Crystal & Space group & Functional & E_hull [meV/atom] & Cohesive energy [eV per atom] & Calculated density [g/cc] & DFT+SOC formation energy [eV per atom] \\
\hline
GdOs3O9 & P21/m & r2SCAN & 0.0 & 5.79 & 9.32 & -1.647 \\